Calculated properties

gaseous Sc(OiPr)3; PBE0-D3(BJ); Sc-O bond distance, center to ligand 1.870 Å; IAO atomic charge at the Sc center 1.41 e; net Bader charge on the Sc center 2.10 e